[scalar-relativistic r²SCAN] free pair of neutral molybdenum and tin atoms, lowest electronic state found, positive if the Sn end is positive: dipole moment at a separation of 2.4 Å = -2.02 D
[rev-vdW-DF2] gaseous In2(C6H9F3NO)2(Me)4 (C6H9F3NO has SMILES CC(C)(C)N=C([O-])C(F)(F)F), from the crystal with space group P21/c, 2 formula units per primitive cell, hypothetical packing copied from the Al analogue, an ordered model of a disordered crystal: permanent electric dipole moment (μ) = 1.55 D, ⟨In–N⟩ = 2.442 Å, ⟨In–O⟩ = 2.378 Å, ⟨In–C⟩ = 2.152 Å
[ωB97M-V without VV10//ωB97X-D3(BJ)] gaseous BH(OH)2, name: dihydroxyborane: net dipole moment = 1.53 D
[ωB97M-V without VV10//ωB97X-D3(BJ)] gaseous As(SiMe3)Cl2, name: dichloro(trimethylsilyl)arsine: net dipole moment = 3.34 D
[scalar-relativistic r²SCAN] free pair of neutral rubidium and tungsten atoms, lowest electronic state found, positive if the W end is positive: dipole moment at a separation of 0.8 Å = -1.70 D, dipole moment at a separation of 0.9 Å = -1.01 D, dipole moment at a separation of 1 Å = -1.11 D, dipole moment at a separation of 1.1 Å = -0.79 D, dipole moment at a separation of 1.2 Å = -0.60 D, dipole moment at a separation of 1.3 Å = -0.36 D
[scalar-relativistic r²SCAN] free pair of neutral magnesium and iridium atoms, lowest electronic state found, positive if the Ir end is positive: dipole moment at a separation of 0.6 Å = 2.74 D, dipole moment at a separation of 0.7 Å = 1.62 D, dipole moment at a separation of 0.8 Å = 0.50 D, dipole moment at a separation of 0.9 Å = 0.70 D, dipole moment at a separation of 1 Å = 1.48 D, dipole moment at a separation of 1.1 Å = 2.09 D
[PBE0-D3(BJ)] gaseous GeCl3(O2CH): permanent electric dipole moment = 1.42 D, HOMO eigenvalue = -8.95 eV, calculated H-L gap = 6.76 eV, zero-point vibrational correction = 74.5 kJ/mol, standard absolute molar entropy, 298 K = 404 J/(mol K), harmonic IR peak position of the most intense band = 1190 cm⁻¹
[ωB97M-V without VV10//ωB97X-D3(BJ)] gaseous MgH(vinyl), name: hydrido(vinyl)magnesium: net dipole moment = 0.43 D
[scalar-relativistic r²SCAN] free pair of neutral cadmium and tellurium atoms, lowest electronic state found, positive if the Te end is positive: dipole moment at a separation of 0.8 Å = 0.76 D, dipole moment at a separation of 0.9 Å = 0.03 D, dipole moment at a separation of 1 Å = 1.07 D, dipole moment at a separation of 1.1 Å = 0.53 D, dipole moment at a separation of 1.2 Å = -0.20 D, dipole moment at a separation of 1.3 Å = -0.86 D
[scalar-relativistic r²SCAN] free pair of neutral titanium and lanthanum atoms, lowest electronic state found, positive if the La end is positive: dipole moment at a separation of 1.3 Å = 0.94 D, dipole moment at a separation of 1.4 Å = 1.10 D, dipole moment at a separation of 1.5 Å = 0.93 D, dipole moment at a separation of 1.6 Å = 0.36 D, dipole moment at a separation of 1.8 Å = 0.70 D, dipole moment at a separation of 2 Å = 1.98 D
[PBE0-D3(BJ)] gaseous Zn(acac)2(OH2), acac: acetylacetonato: permanent electric dipole moment = 2.60 D, HOMO eigenvalue = -6.91 eV, calculated H-L gap = 5.39 eV, zero-point vibrational correction = 657.6 kJ/mol, standard absolute molar entropy, 298 K = 624 J/(mol K), harmonic IR peak position of the most intense band = 1639 cm⁻¹
[ωB97M-V without VV10//ωB97X-D3(BJ)] gaseous V(OMe)3, name: trimethoxovanadium: net dipole moment = 2.22 D